| crystal | space group | system | method | remark | theoretical band gap Eg [eV] | lab value |
|---|---|---|---|---|---|---|
| hafnium oxide | Pbcn, no. 60 | - | HSE06@PBE | - | 6.61 | HfO2 (phase not stated): band gap 5.8 eV (approximate value) |
| rhombohedral bismuth telluride | - | - | HSEsol | - | 0.00 | band gap 0.13 eV (298 K) |
| W2S3Se | - | 2D sheet, +3% uniaxial strain along a shortest lattice vector | HSE06@PBE | - | 2.34 | - |
| HfTaN2 | P4/mmm, no. 123 | - | PW91 | - | 0.00 | - |
| HfZrCrN3 | Imm2, no. 44 | - | DFT-LDA | doubtful | 0.00 | - |
| hafnium diselenide | P63/mmc, no. 194 | - | optB88-vdW | - | 0.00 | HfSe2 (phase not stated): band gap 1.13 eV (indirect, bulk) |
| Si2ZrO6 | Immm | - | HSE | - | 3.63 | - |
| SnGeTe4 | Cmc21, no. 36 | - | LDA+SOC | - | 0.00 | - |